{"formula": "Co4PtGa5", "sg": "P4/m", "case": "(100) surface", "xc": "r2SCAN", "vacuum work function [eV]": 4.59}
{"formula": "PtPaSe", "sg": "P4/nmm", "case": "(001) surface", "xc": "LDA", "vacuum work function [eV]": 4.52}